Calculated properties

a-Ta2O5 (4.7 OH/nm²), reaction O-H* + Ru(tmm)(CO)3 → O-Ru(CO)3(tmm·H)* (Ru(tmm)(CO)3 = tricarbonyl(trimethylenemethane)ruthenium), at a gas pressure of 10 Pa, in a 1.27 nm² simulation cell by transition-state theory on HSE06-D3(BJ)//r2SCAN+rVV10 (remark: r2SCAN+rVV10 missed its lab check on sticking probabilities; a lower path may exist; one patch of a glass that a learned potential made; the slab has a lower form) -> Arrhenius activation energy of the reaction from the adsorbed state at 250 °C 1.13 eV, common logarithm of the forward reaction rate coefficient (per second, from the adsorbed state) at 250 °C 2.0, log10(k_−1/s⁻¹) for the reverse step at 250 °C 4.2, log10 of the site-normalised forward rate (s⁻¹) at 250 °C, reverse step neglected -1.6
amorphous Si3N4 with 4.3×10¹⁴ cm⁻² NH2 and 4.3×10¹⁴ cm⁻² NH, reaction N-H* + Hf(NMe2)4 → N-Hf(NMe2)3* + HNMe2 (Hf(NMe2)4 = tetrakis(dimethylamido)hafnium) at a full inhibitor layer of butanoic acid (bound by nPrCOOH + NH2* → C4H7O2* + NH3; 4.3 per nm²), less one molecule per cell,, at a gas pressure of 10 Pa, in a 1.16 nm² simulation cell by transition-state theory on HSE06-D3(BJ)//r2SCAN+rVV10 (remark: not checked against measurements; an unconfirmed saddle; its edge-sharing tetrahedra may be unusually reactive; one patch of a glass that a learned potential made; the slab has a lower form; with estimated vibrations) -> Arrhenius activation energy of the reaction from the adsorbed state at 250 °C 2.12 eV, common logarithm of the forward reaction rate coefficient (per second, from the adsorbed state) at 250 °C -11.8, log10(k_−1/s⁻¹) for the reverse step at 250 °C 12.5, log10 of the probability of reaction per gas-surface collision at 250 °C -24.9
Si(100)-(2×1) with two H per dimer, one on each dimer atom, reaction Ru(chd)(CO)3 → Ru(chd)(CO)2* + CO (Ru(chd)(CO)3 = tricarbonyl(1,3-cyclohexadiene)ruthenium), at a gas pressure of 10 Pa, in a 1.18 nm² simulation cell by transition-state theory on ωB97M-V//r2SCAN+rVV10 (remark: r2SCAN+rVV10 missed its lab check on sticking probabilities) -> Arrhenius activation energy of the reaction from the adsorbed state at 250 °C 1.49 eV, common logarithm of the forward reaction rate coefficient (per second, from the adsorbed state) at 250 °C -0.7, log10(k_−1/s⁻¹) for the reverse step at 250 °C 2.0, log10 of the probability of reaction per gas-surface collision at 250 °C -13.8
m-ZrO2(-111) hydroxylated with 4.5 bridging OH nm⁻², reaction O-H* + MoO2Cl2 → O-MoO2Cl* + HCl at a full inhibitor layer of butylphosphonic acid (bound by BuPO3H2 + OH* → PC4H10O3* + H2O; 4.5 per nm²), less one molecule per cell,, at a gas pressure of 10 Pa, in a 1.33 nm² simulation cell by transition-state theory on HSE06-D3(BJ)//r2SCAN+rVV10 (remark: not checked against measurements; from a constrained structure, not a true saddle; the reference layer relaxed to a lower form; with estimated vibrations) -> Arrhenius activation energy of the reaction from the adsorbed state at 400 °C 1.25 eV, common logarithm of the forward reaction rate coefficient (per second, from the adsorbed state) at 400 °C 3.9, log10 of the probability of reaction per gas-surface collision at 400 °C -7.7